Calculated properties

## Sr$_2$Bi$_3$RuO$_{12}$ (C2/m, monoclinic)
r²SCAN results
mass density: 6.52 g/cm^3
signed distance to the hull of all other phases (positive above): 23 meV per atom
cohesive energy E$_c$: 4.35 eV atom⁻¹